Simulation summary

amorphous Ta<sub>2</sub>O<sub>5</sub>–Sc<sub>2</sub>O<sub>3</sub>–TiO<sub>2</sub>–La<sub>2</sub>O<sub>3</sub> (52.2 mol% Ta<sub>2</sub>O<sub>5</sub>, 20.4 mol% Sc<sub>2</sub>O<sub>3</sub>, 23 mol% TiO<sub>2</sub>, 4.4 mol% La<sub>2</sub>O<sub>3</sub>); r2SCAN+rVV10 (remark: a learned potential made the glass); dens.: 6.66 g/cm³
amorphous SiO<sub>2</sub>–K<sub>2</sub>O (97.4 mol% SiO<sub>2</sub>, 2.6 mol% K<sub>2</sub>O); r2SCAN+rVV10 (remark: a learned potential made the glass); mass density ρ<sub>m</sub>: 2.210 g/cm³; modulus of elasticity in tension: 61.207 GPa; average cation CN: 4.137; average bond length: 1.727 Å; formation energy: -2.959 eV per atom
amorphous Si64Ge31P5 oxide; r2SCAN+rVV10 (remark: a learned potential made the glass; the cells have voids); dens.: 2.71 g/cm³
amorphous Si79Ca21 oxynitride with 36% N; r2SCAN+rVV10 (remark: a learned potential made the glass); dens.: 2.76 g/cm³
amorphous Si77Mg13Al10 oxide; a learned potential; ρ<sub>mass</sub>: 2.290 g/cm³; atomic number density: 68.719 atoms/nm³; average cation coordination: 4.078
amorphous Si80Ca20 oxide; r2SCAN+rVV10 (remark: a learned potential made the glass); dens.: 2.43 g/cm³
amorphous In<sub>2</sub>O<sub>3</sub>–ZnO–SnO<sub>2</sub> (30.7 mol% In<sub>2</sub>O<sub>3</sub>, 35.3 mol% ZnO, 34 mol% SnO<sub>2</sub>); r2SCAN+rVV10 (remark: a learned potential made the glass); mass density ρ<sub>m</sub>: 6.563 g/cm³; modulus of elasticity in tension: 108.233 GPa; average cation CN: 5.357; average bond length: 2.096 Å; formation energy: -1.728 eV per atom
amorphous Al48Si36P16 oxide; r2SCAN+rVV10 (remark: a learned potential made the glass); mass density ρ<sub>m</sub>: 2.526 g/cm³; modulus of elasticity in tension: 79.404 GPa; average cation CN: 4.111; average bond length: 1.681 Å; formation energy: -2.952 eV per atom